Computed values

[r2SCAN+rVV10] polar orthorhombic (Pca21) ZrO2 with Mg on 3.12% of the cation sites and compensating vacancies on 1.56% of the O sites, (001) film at -2% biaxial strain, one quasi-random Zr31MgO63 cell: ECN of Mg = 5.7, d_mean(Mg), bond length = 2.097 angstrom, ECN of Zr = 6.7, d_mean(Zr), bond length = 2.128 angstrom, ECN of O = 3.4, d_mean(O), bond length = 2.125 angstrom
[PBE0-D3(BJ)//ωB97X-D3(BJ)] gaseous HfI2, name: hafnium diiodide (remark: not checked against measurements): vertical ionization potential = 7.62 eV, adiabatic ionization energy (AIE) = 7.12 eV, adiabatic electron affinity EA_ad = 1.43 eV
[RPBE ΔSCF on r2SCAN+rVV10 geometries] uncovered (110) face of molybdenum, C atom (bonded to 2 H and 2 C) of intact adsorbed EtCOOH, at a coverage of 0.89/nm² (remark: not checked against measurements): core-level C 1s binding-energy shift (relative to C bonded to 2 H and 2 C in gaseous EtCOOH, after adding the adsorbate-free surface's work function) = -1.63 eV
[optB88-vdW//rev-vdW-DF2] SiHCl3 adsorbed on Rh(211) (remark: the same calculation in rev-vdW-DF2 missed its lab check; some starts fell apart, so it may be short-lived): adsorption energy E_ads (negative = bound) = -0.97 eV, formation energy w.r.t. HCl(g) + SiH₄(g) + H₂(g) = -3.46 eV
[DFT-r2SCAN] cubic InSb [F4̄3m], under uniaxial tension along [111], all other stress components relaxed (remark: this method missed its lab check): ideal strength in tension (first peak of the true stress vs. strain curve) = 8.05 GPa, ideal strength to Young's modulus ratio = 0.114
[ωB97M-V//ωB97X-D3(BJ)] dissociative electron attachment to gas-phase Ru(CO)(N₂) producing Ru(CO)⁻ and N₂ (remark: not checked against measurements; unsure, as CCSD(T) disagrees): thermochemical threshold at 0 K = -0.15 eV
[DD-r2SCAN] ZnO, As substituting for O (AsO), lowest-energy configuration for each charge state (remark: not checked against measurements): defect relaxation volume for q = 0 = 16.1 Å^3, biaxial strain coefficient of the formation energy, (001) plane, tensile strain positive, charge state q = 0 = -120 meV/%, minimum ∂E_form/∂ε over orientations, uniaxial tension along [100] with lateral relaxation, charge state 0 = -58 meV/%, strain sensitivity of the defect formation energy under [100] uniaxial tensile stress, signed maximum over orientations (q = 0) = -21 meV/%
[optB88-vdW//rev-vdW-DF2] HI* on the Mo/N-terminated β-Mo₂N(001) surface (remark: the same calculation in rev-vdW-DF2 missed its lab check): adsorption energy E_ads (negative = bound) = -0.82 eV
[rev-vdW-DF2] COH adsorbed on Ru/Si-terminated CsCl-type RuSi(110): shortest adsorbate-to-substrate C–Si bond distance = 1.86 angstrom, shortest adsorbate-to-substrate C–Ru bond distance = 2.08 angstrom, r(C–O) within the adsorbate = 1.35 angstrom, r(O–H) within the adsorbate = 0.98 angstrom
[harmonic transition-state theory on optB88-vdW//rev-vdW-DF2] C₂H₅(a) → CH₃CH(a) + H(a) on the Si-terminated (110) face of Mo₃Si (remark: the same calculation in rev-vdW-DF2 missed its lab check on barriers): log10 k_fwd (s⁻¹) at 200 °C = 3.9, log10 k_fwd (s⁻¹) at 300 °C = 5.4, log10 k_fwd (s⁻¹) at 400 °C = 6.4, log10 of the reverse rate constant in s⁻¹ at 300 °C, per site at unit coverages = 11.4
[ωB97M-V//ωB97X-D3(BJ)] gaseous Zr(NMe2)⁻, anion of: (dimethylamido)zirconium: ground-state 2S + 1 value = 3
[ωB97M-V//ωB97X-D3(BJ)] gas-phase dissociative ionization e⁻ + SeMe(NCO) → Se(NCO) + CH3⁺ + 2 e⁻ (remark: not checked against measurements): thermochemical threshold at 0 K = 12.31 eV